* Ba2Cu2Cd2O5 in C2/m: SevenNet-0 (machine-learned potential) lowest Γ-point phonon frequency excluding acoustic modes (imaginary reported as negative) 53.62 1/cm
* CrCo2Ni9 in P4/mmm: MACE-MPA-0 (machine-learned potential) lowest Γ-point phonon frequency excluding acoustic modes (imaginary reported as negative) 112.5 1/cm
* Sr3Fe2O4I2 in I4/mmm: PET-OMat-S (machine-learned potential) lowest Γ-point phonon frequency excluding acoustic modes (imaginary reported as negative) 31.93 1/cm
* TaNbPt14 in P-1: SevenNet-0 (machine-learned potential) lowest Γ-point phonon frequency excluding acoustic modes (imaginary reported as negative) 46.82 1/cm
* RhPdAs in P4/nmm: DFT-PBEsol lowest Γ-point phonon frequency excluding acoustic modes (imaginary reported as negative) 61.61 1/cm
* C9H6FNO3Te in P-1: rVV10 lowest Γ-point phonon frequency excluding acoustic modes (imaginary reported as negative) 40.09 1/cm
* Ti3Ag in Pm-3m: MACE-MPA-0 (machine-learned potential) lowest Γ-point phonon frequency excluding acoustic modes (imaginary reported as negative) 135.0 1/cm
* AuCu2Ag in I-4m2: PET-MAD-S 1.6 (machine-learned potential) lowest Γ-point phonon frequency excluding acoustic modes (imaginary reported as negative) 108.3 1/cm
* FePd3Ni4 in I4/mmm: EAM (force field) lowest Γ-point phonon frequency excluding acoustic modes (imaginary reported as negative) 104.6 1/cm
* Hf6AlGaN in P3m1: PET-OMat-S (machine-learned potential) lowest Γ-point phonon frequency excluding acoustic modes (imaginary reported as negative) 62.46 1/cm
* Al3B3Sb4As2 in P3m1: DFT-PBEsol lowest Γ-point phonon frequency excluding acoustic modes (imaginary reported as negative) 31.65 1/cm
* PtAgCu2Al6 in P3m1: DFT-PBEsol lowest Γ-point phonon frequency excluding acoustic modes (imaginary reported as negative) 67.69 1/cm